First-principles data

When the aqueous cleavage of the Si-Ge bond of Si(OH)2-Ge on an edge of a ten-atom cage cut from silicon and capped with H, as on a (100) face, with Si elsewhere (a cluster model of SiGe) by water (pure water, 3 explicit water molecules added, via the associative pathway) is calculated with PBE0-D3(BJ)/SMD//B3LYP-D4 (remark: this method missed its lab check), the relative Gibbs energy of the pre-reactive complex (25 °C, separated reactants as zero) is 2.7 kJ/mol, the ΔG‡(TS1) vs. separated reactants (Si–O formation, 25 °C) is 50.3 kJ/mol, the ΔG(INT1, adduct) at 25 °C relative to separated reactants is 44.6 kJ/mol, the ΔG_TS2 (Si-Ge breaking + H transfer, T = 25 °C, relative to the free reactants) is 48.3 kJ/mol, the ΔG(IM2) relative to isolated reactants (bond cleaved, new group on central atom, T = 25 °C) is 41.3 kJ/mol and the relative free energy of TS3 (2 H transfers, 25 °C, isolated reactants = 0) is 41.7 kJ/mol.
We ran ωB97M-V/C-PCM//B3LYP-D4 on Si-O bond breaking by OH⁻ in the water-solvated Si(CH3)(OH)2-OSiH3 cluster model of a low-permittivity organosilicate (plus 6 explicit H2O, etchant conc. 1 M, proceeding associatively) (remark: this method missed its lab check) and found that its relative Gibbs energy of the pre-reactive complex (25 °C, separated reactants as zero) is -16.1 kJ/mol, its ΔG‡(TS1) vs. separated reactants (Si–O formation, 25 °C) is 41.4 kJ/mol, its free energy ΔG of the reaction intermediate referenced to infinitely separated reactants (adduct, 25 °C) is 23.2 kJ/mol, its free energy of the second transition state (Si–O bond breaking) relative to the isolated reactants at 25 °C is 39.6 kJ/mol and its G(product complex) − G(separated reactants) at 25 °C is -16.6 kJ/mol.
When the aqueous cleavage of the Si-O bond of Si(OSiH3)2(O⁻)-OSiH3 (a cluster model of SiO2 in an alkali) by water (3 further explicit waters, in pure water, associative path) is calculated with ωB97M-V/C-PCM//B3LYP-D4 (remark: this method missed its lab check), the relative Gibbs energy of the pre-reactive complex (25 °C, separated reactants as zero) is -26.1 kJ/mol, the free energy of TS1 (Si–O formation with H transfer) relative to the isolated reactants at 25 °C is 40.2 kJ/mol, the free energy ΔG of the reaction intermediate referenced to infinitely separated reactants (adduct, 25 °C) is -7.1 kJ/mol, the free energy of the second transition state (Si–O bond breaking) relative to the isolated reactants at 25 °C is 21.8 kJ/mol and the G(product complex) − G(separated reactants) at 25 °C is -17.2 kJ/mol.
When HF-mediated Ge–O bond scission in the GeO2 model cluster Ge(OH)3-OGe(OH)3 in water (plus 2 explicit H2O, etchant conc. 1 M, proceeding associatively) is calculated with LC-ωPBE-D3(BJ)/SMD//B3LYP-D4 (remark: this method missed its lab check), the relative Gibbs energy of the pre-reactive complex (25 °C, separated reactants as zero) is 17.5 kJ/mol, the free energy of TS1 (Ge–F formation with H transfer) relative to the isolated reactants at 25 °C is 46.5 kJ/mol, the ΔG(INT1, adduct) at 25 °C relative to separated reactants is 30.6 kJ/mol, the relative Gibbs energy of the adduct INT2 (25 °C, separated reactants as zero) is 20.5 kJ/mol and the G(product complex) − G(separated reactants) at 25 °C is 19.1 kJ/mol.